First-principles data

Task: estimate the r2SCAN meta-GGA result for Hf<sub>0.5</sub>Zr<sub>0.5</sub>O<sub>2</sub>:Gd (Pca2₁, 12.5% cation-site substitution, 3.12% of O sites vacant for charge balance) (in-plane lattice fixed to the polar phase's (111) plane at +2% biaxial strain, most stable orientation of this phase, one Hf<sub>14</sub>Zr<sub>14</sub>Gd<sub>4</sub>O<sub>62</sub> special quasirandom structure) (remark: not checked against measurements; the polar phase is strongly distorted; the best-oriented polar phase is strongly distorted).
Answer: energy above the polar Pca2_1 film 0.0 meV per formula unit

Q: What does DFT-LDA give for Hf<sub>0.5</sub>Zr<sub>0.5</sub>O<sub>2</sub>:Ca (Pca2₁, 6.25% cation-site substitution, 3.12% of O sites vacant for charge balance) (in-plane lattice fixed to the polar phase's (001) plane at 0% biaxial strain, most stable orientation of this phase, one Hf<sub>15</sub>Zr<sub>15</sub>Ca<sub>2</sub>O<sub>62</sub> special quasirandom structure) (remark: not checked against measurements)?
A: The energy above the polar Pca2_1 film is 0.0 meV per formula unit.

Task: estimate the r2SCAN meta-GGA result for vacancy-compensated Y-doped ZrO<sub>2</sub> (monoclinic, P21/c) with 12.5% Y on cation sites and 3.12% vacancies on O sites (in-plane lattice fixed to the polar phase's (001) plane at -2% biaxial strain, most stable orientation of this phase, one Zr<sub>28</sub>Y<sub>4</sub>O<sub>62</sub> special quasirandom structure) (remark: not checked against measurements; a more distorted form of the stress-free polar phase is lower).
Answer: energy above the polar Pca2_1 film -31.2 meV per formula unit

Task: estimate the r2SCAN meta-GGA result for Hf<sub>0.5</sub>Zr<sub>0.5</sub>O<sub>2</sub>:Mg (Pca2₁, 6.25% cation-site substitution, 3.12% of O sites vacant for charge balance) (in-plane lattice fixed to the polar phase's (111) plane at -2% biaxial strain, most stable orientation of this phase, one Hf<sub>15</sub>Zr<sub>15</sub>Mg<sub>2</sub>O<sub>62</sub> special quasirandom structure) (remark: not checked against measurements).
Answer: energy above the polar Pca2_1 film 0.0 meV per formula unit